Computed values

Y8Bi7Te9 (P-4m2), interstitial H by DFT (r2SCAN) => binding energy of one added H atom -0.84 eV, volume that one added H atom takes up 5.6 Å³, change of the cell's net moment with one H atom added 0.00 μB
B2 IrAl (Pm-3m), interstitial H by DFT (r2SCAN) => binding energy of one added H atom -1.51 eV, volume that one added H atom takes up 5.1 Å³, change of the cell's net moment with one H atom added 0.82 μB
Sr3La3Sc3Ge2SiO18 (P3, No. 143), hydrogen at an interstitial site by DFT (r2SCAN) => binding energy of one added H atom -3.04 eV, volume that one added H atom takes up 5.5 Å³
NiZnP (P4/nmm, No. 129), hydrogen at an interstitial site by DFT (r2SCAN) => binding energy of one added H atom -1.12 eV, volume that one added H atom takes up 4.2 Å³, change of the cell's net moment with one H atom added 0.00 μB